Calculated properties

Calculations on AlSiSe in R-3m, #166 with r2SCAN+rVV10 yield a phonon contribution to the Helmholtz free energy (T = 50 K) of 48 meV atom⁻¹, a phonon contribution to the Helmholtz free energy (T = 100 K) of 45 meV atom⁻¹, a phonon contribution to the Helmholtz free energy (T = 200 K) of 31 meV atom⁻¹, a phonon contribution to the Helmholtz free energy (T = 298 K) of 9 meV atom⁻¹, a phonon contribution to the Helmholtz free energy (T = 600 K) of -101 meV atom⁻¹ and a phonon contribution to the Helmholtz free energy (T = 1000 K) of -303 meV atom⁻¹.

With r²SCAN, we obtain for Sr3MgIrO6 in R-3c, #167 a phonon contribution to the Helmholtz free energy (T = 50 K) of 55 meV atom⁻¹, a phonon contribution to the Helmholtz free energy (T = 100 K) of 53 meV atom⁻¹, a phonon contribution to the Helmholtz free energy (T = 200 K) of 42 meV atom⁻¹, a phonon contribution to the Helmholtz free energy (T = 298 K) of 23 meV atom⁻¹, a phonon contribution to the Helmholtz free energy (T = 600 K) of -75 meV atom⁻¹ and a phonon contribution to the Helmholtz free energy (T = 1000 K) of -262 meV atom⁻¹.

With r²SCAN, we obtain for Mg15ZnO16 in P4/mmm a phonon contribution to the Helmholtz free energy (T = 50 K) of 73 meV atom⁻¹, a phonon contribution to the Helmholtz free energy (T = 100 K) of 73 meV atom⁻¹, a phonon contribution to the Helmholtz free energy (T = 200 K) of 68 meV atom⁻¹, a phonon contribution to the Helmholtz free energy (T = 298 K) of 57 meV atom⁻¹, a phonon contribution to the Helmholtz free energy (T = 600 K) of -11 meV atom⁻¹ and a phonon contribution to the Helmholtz free energy (T = 1000 K) of -158 meV atom⁻¹.

Calculations on SrZnV2O7 in P21/c with r²SCAN yield a phonon contribution to the Helmholtz free energy (T = 50 K) of 70 meV atom⁻¹, a phonon contribution to the Helmholtz free energy (T = 100 K) of 68 meV atom⁻¹, a phonon contribution to the Helmholtz free energy (T = 200 K) of 57 meV atom⁻¹, a phonon contribution to the Helmholtz free energy (T = 298 K) of 39 meV atom⁻¹, a phonon contribution to the Helmholtz free energy (T = 600 K) of -52 meV atom⁻¹ and a phonon contribution to the Helmholtz free energy (T = 1000 K) of -227 meV atom⁻¹.